First-principles data

Task: estimate the r2SCAN molecular dynamics result for the recoil ejection of Hf from the surface of monoclinic HfO₂(001) after fluorination, with 7.6 bridging F per nm² (kick 50° from the outward normal at a random open azimuth to the Hf atom, which has 4 Hf-O and 2 Hf-F bonds to the surface and lies 1.13 Å below the highest atom, 1.06 nm² cell at 0 K) (remark: not checked against measurements; may be off, as the trajectory didn't conserve energy well).
Answer: estimated outward kinetic energy of the ejected HfO₂ after a recoil of 36.23 eV 1.34 eV